Calculated properties

Compound, Case, Method, Remark, Result
amorphous Ga-Zn oxide (Ga:Zn = 2:1), "Zn atom (neighbours O at 1.86, 1.86 and 1.92 Å; H at 1.68 Å; nearest metal Zn at 3.08 Å; 1.68 Å from the defect) at interstitial H (charge 0; as H on metal; nearest metals Zn at 1.7 Å, Zn at 2.8 Å, Ga at 3.2 Å, Ga at 3.3 Å and Ga at 3.4 Å)", LAK on r²SCAN geometries, a learned potential made the glass; this form is never the stable one in HSE06, local s spin magnetization inside the PAW sphere -0.019 electrons; p spin population ρp inside the atom's PAW sphere 0.029 electrons; l = 2 spin population in the atom's PAW augmentation sphere 0.099 electrons
low-density a-InGaZnO4 model with ρ = 5.24 g·cm⁻³, "In atom (neighbours O at 2.04, 2.11, 2.13, 2.27 and 2.35 Å; nearest metal Zn at 2.83 Å; 4.79 Å from the defect) at an O vacancy (charge +1; the missing O was bonded to 2 Ga and 2 Zn; nearest metals Ga at 1.7 Å, Zn at 2.1 Å, Zn at 2.3 Å, Ga at 2.6 Å and Zn at 3.5 Å)", DFT-r2SCAN, a learned potential made the glass; the structure isn't a minimum in HSE06; this form is never the stable one in HSE06, local s spin magnetization inside the PAW sphere 0.003 electrons; p spin population ρp inside the atom's PAW sphere 0.001 electrons; l = 2 spin population in the atom's PAW augmentation sphere 0.000 electrons
"amorphous multicomponent oxide with In, Ga and Zn cations in a mole ratio of 1:3:6", "In atom (neighbours O at 2.11, 2.13, 2.14, 2.15 and 2.24 Å; nearest metal Zn at 3.23 Å; 5.23 Å from the defect) at an O vacancy (charge +1; the missing O was bonded to 2 Ga and 2 Zn; nearest metals Ga at 1.9 Å, Zn at 2.4 Å, Zn at 2.4 Å, Ga at 2.7 Å and Ga at 3.5 Å)", HSE06 on r²SCAN geometries, a learned potential made the glass; this form is never the stable one in HSE06, local s spin magnetization inside the PAW sphere 0.001 electrons; p spin population ρp inside the atom's PAW sphere 0.000 electrons; l = 2 spin population in the atom's PAW augmentation sphere 0.000 electrons
amorphous In-Zn oxide (In:Zn = 1:2), "O atom (neighbours Zn at 2.04 Å (which has 4 O), In at 2.13 Å (4 O), In at 2.22 Å (6 O), In at 2.31 Å (6 O); 2.98 Å from the defect) at an O vacancy (charge +1; the missing O was bonded to 4 In; nearest metals In at 1.9 Å, In at 2.1 Å, In at 2.5 Å, Zn at 2.9 Å and In at 2.9 Å)", DFT-r2SCAN, a learned potential made the glass; it may ionize in a larger cell; this form is never the stable one in HSE06, local s spin magnetization inside the PAW sphere 0.007 electrons; p spin population ρp inside the atom's PAW sphere 0.066 electrons
amorphous Ga-Zn-O with Ga:Zn = 1:5, "Ga atom (neighbours O at 1.82, 1.84, 1.86 and 1.88 Å; nearest metal Zn at 2.80 Å; 2.32 Å from the defect) at an O vacancy (charge +1; the missing O was bonded to 1 Ga and 3 Zn; nearest metals Zn at 1.4 Å, Zn at 2.1 Å, Zn at 2.2 Å, Ga at 2.3 Å and Zn at 3.4 Å)", HSE06 on r²SCAN geometries, a learned potential made the glass; this form is never the stable one in HSE06, local s spin magnetization inside the PAW sphere -0.002 electrons; p spin population ρp inside the atom's PAW sphere -0.002 electrons; l = 2 spin population in the atom's PAW augmentation sphere 0.001 electrons
"amorphous multicomponent oxide with In, Ga and Zn cations in a mole ratio of 1:4:1", "O atom (neighbours Ga at 1.82 Å (which has 3 O), Ga at 1.85 Å (4 O), Zn at 2.10 Å (5 O); 3.15 Å from the defect) at an O vacancy (charge +1; the missing O was bonded to 3 Ga; nearest metals Ga at 1.7 Å, Ga at 1.9 Å, Ga at 2.6 Å, Zn at 3.4 Å and Ga at 3.4 Å)", HSE06 on r²SCAN geometries, a learned potential made the glass; this form is never the stable one in HSE06, local s spin magnetization inside the PAW sphere 0.002 electrons; p spin population ρp inside the atom's PAW sphere 0.066 electrons
amorphous In-Zn-O with In:Zn = 1:1, "Zn atom (neighbours O at 1.93, 1.97 and 2.01 Å; nearest metal Zn at 2.78 Å; 1.67 Å from the defect) with the most spin in its sphere at an O vacancy (charge +1; the missing O was bonded to 1 In and 2 Zn; nearest metals Zn at 1.7 Å, Zn at 1.9 Å, In at 2.1 Å, Zn at 3.4 Å and Zn at 3.5 Å)", DFT-r2SCAN, a learned potential made the glass; this form is never the stable one in HSE06, local s spin magnetization inside the PAW sphere 0.051 electrons; p spin population ρp inside the atom's PAW sphere 0.055 electrons; l = 2 spin population in the atom's PAW augmentation sphere 0.000 electrons
amorphous In-Ga-Zn oxide (In:Ga:Zn = 3:1:2), "O atom (neighbours In at 2.11 Å (which has 4 O), In at 2.19 Å (6 O), In at 2.22 Å (6 O), In at 2.35 Å (6 O); 2.61 Å from the defect) at an O vacancy (charge +1; the missing O was bonded to 2 In and 1 Ga; nearest metals Ga at 1.7 Å, In at 2.2 Å, In at 2.4 Å, Ga at 3.2 Å and Zn at 3.4 Å)", LAK on r²SCAN geometries, a learned potential made the glass; it may ionize in a larger cell; this form is never the stable one in HSE06, local s spin magnetization inside the PAW sphere 0.009 electrons; p spin population ρp inside the atom's PAW sphere 0.087 electrons
"amorphous multicomponent oxide with In, Ga and Zn cations in a mole ratio of 1:3:2", "In atom (neighbours O at 2.05, 2.07, 2.10, 2.13 and 2.32 Å; nearest metal In at 3.20 Å; 4.96 Å from the defect) at an O vacancy holding one H (charge 0; as H on metal; the missing O was bonded to 2 Ga and 1 Zn; nearest metals Ga at 1.7 Å, Ga at 1.8 Å, Zn at 2.0 Å, Ga at 3.5 Å and Zn at 3.6 Å)", DFT-r2SCAN, a learned potential made the glass; this form is never the stable one in HSE06, local s spin magnetization inside the PAW sphere 0.003 electrons; p spin population ρp inside the atom's PAW sphere 0.003 electrons; l = 2 spin population in the atom's PAW augmentation sphere 0.001 electrons
"amorphous multicomponent oxide with In, Ga and Zn cations in a mole ratio of 2:1:2", "In atom (neighbours O at 2.14, 2.15, 2.27 and 2.30 Å; nearest metal Zn at 3.29 Å; 2.18 Å from the defect) with the most spin in its sphere at an O vacancy (charge +1; the missing O was bonded to 1 In and 3 Zn; nearest metals In at 2.2 Å, Zn at 2.2 Å, Zn at 2.3 Å, Zn at 2.5 Å and Zn at 3.7 Å)", LAK on r²SCAN geometries, a learned potential made the glass; it may ionize in a larger cell; this form is never the stable one in HSE06, local s spin magnetization inside the PAW sphere 0.163 electrons; p spin population ρp inside the atom's PAW sphere 0.074 electrons; l = 2 spin population in the atom's PAW augmentation sphere -0.003 electrons
amorphous In-Zn-O with In:Zn = 1:3, "Zn atom (neighbours O at 1.91 and 1.94 Å; H at 1.67 and 1.70 Å; nearest metal Zn at 2.79 Å; 1.67 Å from the defect) at an O vacancy holding two H (charge +1; as two H on metals; the missing O was bonded to 4 Zn; nearest metals Zn at 1.7 Å, Zn at 2.0 Å, Zn at 2.5 Å, Zn at 3.2 Å and Zn at 3.5 Å)", HSE06 on r²SCAN geometries, a learned potential made the glass; the structure isn't a minimum in HSE06; this form is never the stable one in HSE06, local s spin magnetization inside the PAW sphere 0.000 electrons; p spin population ρp inside the atom's PAW sphere 0.037 electrons; l = 2 spin population in the atom's PAW augmentation sphere 0.031 electrons
"amorphous multicomponent oxide with In, Ga and Zn cations in a mole ratio of 1:1:4", "In atom (neighbours O at 2.11, 2.18, 2.18, 2.23, 2.25 and 2.35 Å; nearest metal Zn at 3.03 Å; 4.49 Å from the defect) at an O vacancy (charge +1; the missing O was bonded to 4 Zn; nearest metals Zn at 1.8 Å, Zn at 1.9 Å, Zn at 2.0 Å, Zn at 2.3 Å and Ga at 3.5 Å)", HSE06 on r²SCAN geometries, a learned potential made the glass; this form is never the stable one in HSE06, local s spin magnetization inside the PAW sphere 0.001 electrons; p spin population ρp inside the atom's PAW sphere 0.000 electrons; l = 2 spin population in the atom's PAW augmentation sphere 0.000 electrons
"amorphous multicomponent oxide with In, Ga and Zn cations in a mole ratio of 2:3:1", "In atom (neighbours O at 2.06, 2.17, 2.25 and 2.25 Å; nearest metal Zn at 2.94 Å; 3.85 Å from the defect) with the most spin in its sphere at an O vacancy holding one H (charge 0; as H on metal; the missing O was bonded to 1 In and 2 Ga; nearest metals In at 2.0 Å, Zn at 2.2 Å, In at 3.1 Å, Ga at 3.2 Å and Ga at 3.2 Å)", HSE06 on r²SCAN geometries, a learned potential made the glass; this form is never the stable one in HSE06, local s spin magnetization inside the PAW sphere 0.161 electrons; p spin population ρp inside the atom's PAW sphere 0.083 electrons; l = 2 spin population in the atom's PAW augmentation sphere 0.011 electrons
amorphous In-Ga-O with In:Ga = 3:1, "In atom (neighbours O at 2.11, 2.14, 2.16 and 2.21 Å; nearest metal In at 2.90 Å; 2.14 Å from the defect) with the most spin in its sphere at an O vacancy holding one H (charge 0; as H on metal; the missing O was bonded to 2 In and 1 Ga; nearest metals In at 2.0 Å, In at 2.1 Å, In at 3.4 Å, In at 3.5 Å and In at 3.7 Å)", HSE06 on r²SCAN geometries, a learned potential made the glass; this form is never the stable one in HSE06, local s spin magnetization inside the PAW sphere 0.097 electrons; p spin population ρp inside the atom's PAW sphere 0.064 electrons; l = 2 spin population in the atom's PAW augmentation sphere 0.010 electrons
amorphous In-Ga-Zn oxide (In:Ga:Zn = 2:2:1), "Zn atom (neighbours O at 1.99, 2.02, 2.03 and 2.07 Å; H at 2.06 Å; nearest metal Zn at 2.92 Å; 2.06 Å from the defect) at interstitial H (charge 0; as H on metal; nearest metals Zn at 2.0 Å, Zn at 2.1 Å, Ga at 2.8 Å, Zn at 2.9 Å and Ga at 3.0 Å)", LAK on r²SCAN geometries, a learned potential made the glass; this form is never the stable one in HSE06, local s spin magnetization inside the PAW sphere -0.004 electrons; p spin population ρp inside the atom's PAW sphere 0.004 electrons; l = 2 spin population in the atom's PAW augmentation sphere 0.024 electrons
amorphous In-Zn-O with In:Zn = 2:1, "O atom (neighbours Zn at 1.86 Å (which has 4 O), Zn at 1.95 Å (4 O), In at 2.19 Å (6 O); 2.4 Å from the defect) at interstitial H (charge 0; as H on metal; nearest metals Zn at 1.7 Å, In at 2.1 Å, Zn at 3.0 Å, Zn at 3.3 Å and In at 3.4 Å)", LAK on r²SCAN geometries, a learned potential made the glass; the structure isn't a minimum in HSE06; this form is never the stable one in HSE06, local s spin magnetization inside the PAW sphere 0.006 electrons; p spin population ρp inside the atom's PAW sphere 0.163 electrons
amorphous Ga-Zn oxide (Ga:Zn = 5:1), "Ga atom (neighbours O at 1.79, 1.83, 1.91 and 1.91 Å; nearest metal Ga at 2.99 Å; 2.95 Å from the defect) at interstitial H (charge 0; as H on metal; nearest metals Zn at 1.9 Å, Ga at 2.2 Å, Ga at 2.8 Å, Ga at 2.9 Å and Ga at 3.0 Å)", DFT-r2SCAN, a learned potential made the glass; this form is never the stable one in HSE06, local s spin magnetization inside the PAW sphere -0.001 electrons; p spin population ρp inside the atom's PAW sphere -0.002 electrons; l = 2 spin population in the atom's PAW augmentation sphere 0.000 electrons
amorphous Ga-Zn-O with Ga:Zn = 1:1, "Ga atom (neighbours O at 1.86, 1.86 and 1.94 Å; nearest metal Ga at 3.07 Å; 1.73 Å from the defect) with the most spin in its sphere at an O vacancy (charge +1; the missing O was bonded to 2 Ga and 1 Zn; nearest metals Ga at 1.7 Å, Ga at 2.9 Å, Zn at 3.0 Å, Ga at 3.0 Å and Ga at 3.7 Å)", HSE06 on r²SCAN geometries, a learned potential made the glass; this form is never the stable one in HSE06, local s spin magnetization inside the PAW sphere 0.186 electrons; p spin population ρp inside the atom's PAW sphere 0.138 electrons; l = 2 spin population in the atom's PAW augmentation sphere 0.002 electrons
"amorphous multicomponent oxide with In, Ga and Zn cations in a mole ratio of 1:1:2", "In atom (neighbours O at 2.11, 2.14, 2.21, 2.24, 2.31 and 2.40 Å; nearest metal Zn at 2.90 Å; 3.91 Å from the defect) at an O vacancy (charge +1; the missing O was bonded to 2 In and 2 Zn; nearest metals Zn at 2.0 Å, In at 2.1 Å, In at 2.3 Å, Zn at 2.4 Å and In at 3.2 Å)", HSE06 on r²SCAN geometries, a learned potential made the glass; this form is never the stable one in HSE06, local s spin magnetization inside the PAW sphere 0.004 electrons; p spin population ρp inside the atom's PAW sphere 0.000 electrons; l = 2 spin population in the atom's PAW augmentation sphere 0.000 electrons
amorphous In-Ga-O with In:Ga = 1:5, "O atom (neighbours Ga at 1.89 Å (which has 4 O), Ga at 1.89 Å (4 O), Ga at 1.94 Å (3 O); 3.2 Å from the defect) at an O vacancy holding one H (charge 0; as H on metal; the missing O was bonded to 1 In and 2 Ga; nearest metals Ga at 1.8 Å, Ga at 2.0 Å, In at 2.1 Å, Ga at 3.6 Å and Ga at 3.6 Å)", DFT-r2SCAN, a learned potential made the glass; it may ionize in a larger cell; this form is never the stable one in HSE06, local s spin magnetization inside the PAW sphere 0.010 electrons; p spin population ρp inside the atom's PAW sphere 0.034 electrons
"amorphous multicomponent oxide with In, Ga and Zn cations in a mole ratio of 1:2:1", "In atom (neighbours O at 2.08, 2.10, 2.15, 2.16 and 2.18 Å; nearest metal In at 3.04 Å; 2.23 Å from the defect) at an O vacancy (charge +1; the missing O was bonded to 2 In, 1 Ga and 1 Zn; nearest metals Zn at 2.1 Å, In at 2.2 Å, In at 2.3 Å, Ga at 2.5 Å and In at 3.3 Å)", HSE06 on r²SCAN geometries, a learned potential made the glass; this form is never the stable one in HSE06, local s spin magnetization inside the PAW sphere 0.010 electrons; p spin population ρp inside the atom's PAW sphere 0.007 electrons; l = 2 spin population in the atom's PAW augmentation sphere 0.004 electrons
"amorphous multicomponent oxide with In, Ga and Zn cations in a mole ratio of 4:2:3", "Ga atom (neighbours O at 1.82, 1.87 and 1.94 Å; nearest metal Zn at 2.88 Å; 1.89 Å from the defect) with the most spin in its sphere at an O vacancy (charge +1; the missing O was bonded to 1 In, 1 Ga and 1 Zn; nearest metals Ga at 1.9 Å, Zn at 2.3 Å, In at 2.6 Å, Zn at 3.0 Å and In at 3.5 Å)", LAK on r²SCAN geometries, a learned potential made the glass; it may ionize in a larger cell; this form is never the stable one in HSE06, local s spin magnetization inside the PAW sphere 0.149 electrons; p spin population ρp inside the atom's PAW sphere 0.125 electrons; l = 2 spin population in the atom's PAW augmentation sphere -0.002 electrons
"amorphous multicomponent oxide with In, Ga and Zn cations in a mole ratio of 5:1:3", "In atom (neighbours O at 2.09, 2.10, 2.15, 2.15 and 2.27 Å; nearest metal Zn at 3.09 Å; 5.23 Å from the defect) at an O vacancy (charge +1; the missing O was bonded to 3 In and 1 Zn; nearest metals Zn at 1.8 Å, In at 2.2 Å, In at 2.3 Å, In at 2.5 Å and In at 3.6 Å)", DFT-r2SCAN, a learned potential made the glass; it may ionize in a larger cell; this form is never the stable one in HSE06, local s spin magnetization inside the PAW sphere 0.003 electrons; p spin population ρp inside the atom's PAW sphere 0.000 electrons; l = 2 spin population in the atom's PAW augmentation sphere 0.000 electrons
amorphous Ga-Zn-O with Ga:Zn = 1:2, "Ga atom (neighbours O at 1.82, 1.86 and 1.99 Å; nearest metal Zn at 3.02 Å; 1.7 Å from the defect) with the most spin in its sphere at an O vacancy (charge +1; the missing O was bonded to 1 Ga and 2 Zn; nearest metals Ga at 1.7 Å, Zn at 2.0 Å, Zn at 2.3 Å, Ga at 3.2 Å and Ga at 3.5 Å)", DFT-r2SCAN, a learned potential made the glass; this form is never the stable one in HSE06, local s spin magnetization inside the PAW sphere 0.093 electrons; p spin population ρp inside the atom's PAW sphere 0.092 electrons; l = 2 spin population in the atom's PAW augmentation sphere 0.006 electrons